First-principles data

PtNi3Cu2 [#164] was studied in r²SCAN, where its C13 equals 122.4 GPa, its C33 equals 348.9 GPa, its C44 equals 65.10 GPa, its maximum local spin moment equals 0.742 Bohr magnetons, its Poisson's ratio (Hill) equals 0.319 and its longitudinal wave velocity of the polycrystalline aggregate equals 5.158 km/s.
HfNF [R-3m] was studied in HSE06, where its C13 equals 133.7 GPa, its C33 equals 226.2 GPa, its C44 equals 99.86 GPa, its Poisson's ratio (Hill) equals 0.345, its longitudinal wave velocity of the polycrystalline aggregate equals 5.228 km/s and its polycrystalline shear wave velocity equals 2.544 km/s.
hexagonal Mn3Ga was studied in r²SCAN, where its C13 equals 13.09 GPa, its C33 equals 151.1 GPa, its C44 equals 66.48 GPa, its maximum local spin moment equals 3.661 Bohr magnetons, its Poisson's ratio (Hill) equals 0.080 and its longitudinal wave velocity of the polycrystalline aggregate equals 4.479 km/s. When Mn3Ga (P63/mmc) is measured, the ordered moment is 2.4 μB (D0_19, for Mn).
Within PBEsol, InFeRh4Al2 [#123] (remark: not the ground state) is found to have a C13 of 165.4 GPa, a C33 of 287.9 GPa, a C44 of 104.5 GPa, a maximum local spin moment of 3.200 Bohr magnetons, a Poisson's ratio (Hill) of 0.325 and a longitudinal wave velocity of the polycrystalline aggregate of 5.748 km/s.
Within r²SCAN, CaCrCl6 [#148] is found to have a C13 of 19.34 GPa, a C33 of 46.51 GPa, a C44 of 17.68 GPa, a maximum local spin moment of 2.410 Bohr magnetons, a Poisson's ratio (Hill) of 0.289 and a longitudinal wave velocity of the polycrystalline aggregate of 4.092 km/s.
Sr3Bi2O4Te2 [#166] was studied in r²SCAN+D3(BJ), where its C13 equals 24.55 GPa, its C33 equals 59.32 GPa, its C44 equals 14.47 GPa, its Poisson's ratio (Hill) equals 0.316, its longitudinal wave velocity of the polycrystalline aggregate equals 3.344 km/s and its polycrystalline shear wave velocity equals 1.735 km/s.
Ta2WAl [#123] was studied in optPBE-vdW, where its C13 equals 143.5 GPa, its C33 equals 297.8 GPa, its C44 equals 101.6 GPa, its Poisson's ratio (Hill) equals 0.313, its longitudinal wave velocity of the polycrystalline aggregate equals 4.674 km/s and its polycrystalline shear wave velocity equals 2.437 km/s.
Within PBEsol, TaAu3 [#139] is found to have a C13 of 198.7 GPa, a C33 of 244.1 GPa, a C44 of 108.4 GPa, a Poisson's ratio (Hill) of 0.375, a longitudinal wave velocity of the polycrystalline aggregate of 3.884 km/s and a polycrystalline shear wave velocity of 1.734 km/s.